First-principles data

trigonal W2C in P-31m, no. 162, diffusion of interstitial Ta
functional: optB86b-vdW on r2SCAN geometries
remark: not checked against measurements
diffusion barrier along [001]: 1.80 eV
3D migration barrier: 1.85 eV
solution energy at the highest saddle point, relative to bulk Ta: 6.94 eV
energy of the true interstitial relative to the lowest-energy configuration, in which it occupies a host site: 0.74 eV
interstitial migration energy Em along a path that never takes a substitutional site: 1.11 eV

Li-for-W substitution in amorphous Ni55W45, mean over sites
functional: r²SCAN
remark: this method missed its lab check; a learned potential made the glass; only 1 site gave a value; sites were chosen for an easy hop of the host's atom
vacancy-hop activation energy relative to W self-diffusion (migration barrier difference minus binding energy): -0.88 eV

amorphous In-Ga-Zn-O (In:Ga:Zn = 2:3:1), Ga atom (bonded to 5 O; to 6 O without the defect; 2.51 Å from the defect) at an O vacancy holding two H (charge +2; as one H on metal and a hydroxyl; the missing O was bonded to 1 In and 2 Ga; nearest metals Ga at 1.9 Å, In at 2.1 Å, Ga at 2.5 Å, In at 3.1 Å and Ga at 3.5 Å)
functional: r²SCAN
remark: such values missed their lab check; a learned potential made the glass; the sign means little, as η is near 1
⁷¹Ga C_Q: 22.6 MHz
electric field gradient asymmetry parameter: 0.99

In-for-Ta substitution in amorphous Ta39Al14N47, mean over sites
functional: r²SCAN
remark: not checked against measurements; a learned potential made the glass; some hops don't start from their lowest state; sites were chosen for an easy hop of the host's atom
energy gained on bringing a Ta vacancy from far away to a neighbouring site: 0.00 eV
migration barrier into a neighboring Ta vacancy: 0.24 eV
vacancy-hop activation energy relative to Ta self-diffusion (migration barrier difference minus binding energy): -1.45 eV

cubic BN, B interstitial, net spin 1 μB at charge +2 and 0 μB at charge +1
functional: HSE
remark: one charge is never the lowest (negative U); one vibration describes it poorly; such values missed their lab check
Huang–Rhys factor on the q = +2 potential energy surface, starting from the q = +1 structure: 13
ħω_eff, charge state q = +2, along the +2/+1 configuration coordinate: 89 meV
Huang–Rhys factor on the q = +1 potential energy surface, starting from the q = +2 structure: 28
ħω_eff, charge state q = +1, along the +2/+1 configuration coordinate: 92 meV

RhF6(ads) → RhF5(ads) + F(ads) on Rh(111) at a Zn precoverage of 15.9 nm⁻², 1.01 nm² cell
functional: RPBE//rev-vdW-DF2
remark: it may split as it lands; further bonds break past the saddle
forward activation barrier from the adsorbed reactant: 0.23 eV

Ru(CH2CHCHCH2)(PhEt) adsorbed on Ru(10-15) precovered with 5.9 CO per nm², 1.69 nm² cell, PhEt: ethylbenzene
functional: optB88-vdW//rev-vdW-DF2
remark: the same calculation in rev-vdW-DF2 missed its lab check on clean surfaces; an adsorbed state may be short-lived
adsorption energy, with more negative values meaning stronger binding: -3.99 eV
weakening of adsorption relative to the clean surface (positive if weaker): 0.46 eV

H interstitial in amorphous In-Sn-Zn-O (In:Sn:Zn = 3:1:2), Fermi level at the conduction band minimum, against ½H2
functional: HSE06 (relaxed in HSE06)
remark: a learned potential made the glass; not checked against measurements
sample-to-sample standard deviation of the lowest-energy-site formation energy, charge state +1: 0.10 eV
standard deviation among samples of the energy of formation at the energetically most favourable site for charge -1, considering only hydridic H at charge -1: 0.10 eV

(0001) face of beta-Si3N4 carrying 6.0 NH2 and 6.0 NH groups per square nanometer, etch step (*N)2(*NH)Ge(NH2) + HCl(g) → (*N)2(*NH)GeCl + NH3(g) (HCl replacing NH2; Ge in place of the reacting Si atom), 1.50 nm² cell
functional: HSE06-D3(BJ)//r2SCAN+rVV10 with a ωB97M-V cluster correction
remark: not checked against measurements; a proton is already shared or passed in the adsorbed state
E_ads of the reactant (negative if bound): -0.99 eV

OH-covered a-SiO2 with 4.1 OH nm⁻², reaction O-H* + O-TiI3* → (O)2TiI2* + HI (later ligand exchange; following O-H* + TiI4 → O-TiI3* + HI; the grafted Ti is bonded to one O and one OH of the surface), 1.45 nm² cell
functional: transition-state theory on RPBE//r2SCAN+rVV10
remark: r2SCAN+rVV10 missed its lab check on barriers; one patch of a glass that a learned potential made
log k (base 10, s⁻¹), 100 °C: 8.0
log k (base 10, s⁻¹), 200 °C: 8.8
log k (base 10, s⁻¹), 300 °C: 9.4
log k (base 10, s⁻¹), 400 °C: 9.8

the aqueous cleavage of the Si-O bond of SiF3-OHf(OH)3 (a cluster model of a silicate of Hf) by HF2⁻, 3 further explicit waters, etchant at 1 mol/L, associative path
functional: ωB97M-V/C-PCM//B3LYP-D4
remark: this method missed its lab check; the change with temperature is unreliable; the metal has fewer neighbors than in many solids, so may react far more easily than its film; the metal may hold too few waters; forms with a further bridge, which can be much lower, were left out
log10(k_Eyring/s⁻¹) per bond at 80 °C with 1 mol/L etchant: 5.6

slab of Ge(111) whose top-layer atoms are each capped with one H, etch step (*Ge)SiH2(OH) + H2O(g) → *GeH + SiH2(OH)2(g) (H2O breaking the last Si-Ge back bond), 1.25 nm² cell
functional: transition-state theory on HSE06-D3(BJ)//r2SCAN+rVV10 with a CCSD(T) cluster correction
remark: r2SCAN+rVV10 missed its lab check on barriers
log base 10 of the number of barrier crossings per second per open site from the gas at 25 °C and 1 Torr: -15.5
log base 10 of the number of barrier crossings per second per open site from the gas at 250 °C and 1 Torr: -7.9
log base 10 of the number of barrier crossings per second per open site from the gas at 600 °C and 1 Torr: -3.8
log10(k/s⁻¹) for barrier crossing from the adsorbed state at 25 °C: -10.9
log10(k/s⁻¹) for barrier crossing from the adsorbed state at 250 °C: -1.4
log10(k/s⁻¹) for barrier crossing from the adsorbed state at 600 °C: 3.6

hydroxylated monoclinic-phase HfO2(001) at 7.6 bridging OH per nm², reaction O-H* + SiH2(NEt2)2 → O-SiH2(NEt2)* + HNEt2 (first ligand exchange), 1.06 nm² cell
functional: RPBE//r2SCAN+rVV10
remark: r2SCAN+rVV10 missed its lab check on barriers; crowded by its periodic images
energy barrier from the path's initial state: 0.31 eV
transition-state energy relative to the separated reactants: 0.95 eV
reverse barrier (from the adsorbed state): 0.15 eV

arsenic on the aluminum site near the interface of Al2O3 on cation-terminated In0.5Ga0.5As(001), 2.1 Å into the amorphous Al2O3 from interface 1, the upper cation-terminated (001) face of In0.5Ga0.5As against Al2O3, at a site bonded to 6 O
functional: HSE
remark: one site in one model; one charge is only metastable; includes a wider rearrangement of the stack; not converged with the cell's size; this method missed its lab check
(+2/0) charge transition level above the VBM of In0.5Ga0.5As: -0.12 eV
E_CBM(In0.5Ga0.5As) − ε(+2/0): 0.64 eV
thermodynamic transition level ε(+2/0) relative to the valence band maximum of amorphous Al2O3: 2.15 eV
trap level (+2/0) below EC of a-Al2O3: 3.29 eV
(+1/0) charge transition level above the VBM of In0.5Ga0.5As: -0.95 eV
E_CBM(In0.5Ga0.5As) − ε(+1/0): 1.47 eV

amorphous gallium-zinc oxide (1:2 Ga:Zn), Ga atom (bonded to 4 O; 3.39 Å from the defect) at an O vacancy (charge 0; the missing O was bonded to 1 Ga and 3 Zn; nearest metals Ga at 1.4 Å, Zn at 2.0 Å, Zn at 2.4 Å, Zn at 2.5 Å and Ga at 3.4 Å)
functional: r²SCAN
remark: such values missed their lab check; a learned potential made the glass; includes a lasting rearrangement of the glass
⁷¹Ga C_Q: 8.1 MHz
electric field gradient asymmetry parameter: 0.74

hydroxylated hexagonal La2O3(0001) surface with 10.0 OH/nm², gain peak (mostly the O-H stretch of weakly hydrogen-bonded OH bonded to three La) in the infrared difference spectrum (after less before, reacting groups only, field normal to the surface, 20 cm-1 line width) of the step O-H* + MoO2Cl2 → O-MoO2Cl* + HCl, 1.2 nm² cell
functional: r2SCAN+rVV10
remark: not checked against measurements; one of several forms of this termination; the product may have lower forms
increase in IIR per cell, reported as one line of the same peak amplitude: 32 km/mol